Calculated properties

With DFT-PBEsol, we obtain for tetragonal Mg$_{2}$NiRh$_{5}$Si$_{2}$ (magnesium nickel rhodium silicide) in P4/mbm a shear modulus of 58 GPa and a Young's modulus of 157 GPa.
Calculations on Bi2GeS5 in Cmc21 with r²SCAN+rVV10 yield a density of 5.50 g/cm³, an energy above competing phases of 145 meV/atom and a cohesive energy of 3.36 eV/atom.
Calculations on monoclinic Ga$_{3}$AlO$_{3}$ (gallium aluminum oxide) in C2/m with DFT-r2SCAN yield a formation energy of -1.8 eV/atom.
Calculations on monoclinic Si$_{2}$B$_{11}$P in Cm with diffusion Monte Carlo on cohesion (with LDA's fixed nodes) yield a cohesive energy by diffusion Monte Carlo of 5.81 eV per atom.
With DFT-r2SCAN, we obtain for Li4Pt9H27 in P6/mmm a Bader charge of H of -0.14 e.
With r²SCAN+rVV10, we obtain for CuMoTe2S6 in P-1 a net magnetic moment of 0.0 μB/atom.
Calculations on a hexagonal Cr$_{3}$TeSe$_{2}$(10-10) slab in P6$_{3}$/mmc with r²SCAN+rVV10 yield a work function of 4.3 eV.
With r²SCAN+rVV10, we obtain for triclinic SnInSiSb in P1 a formation energy of 0.0 eV/atom.
With DFT-r2SCAN, we obtain for the (11-20) surface of Li2Co in R-3m a surface energy of 0.3 J/m2.
Calculations on monoclinic Li$_{3}$Mn$_{2}$Ga$_{2}$Te$_{7}$ (lithium manganese gallium telluride) in C2 with DFT-r2SCAN yield a volume of 30 Å³/atom.
With r²SCAN+rVV10, we obtain for orthorhombic MnCuZnP$_{2}$ (manganese copper zinc phosphide) in Pnma a theoretical band gap of 0.0 eV.
Calculations on orthorhombic Ga$_{5}$As$_{4}$P in C222$_{1}$ with r²SCAN+rVV10 yield a volume of 22 Å³/atom.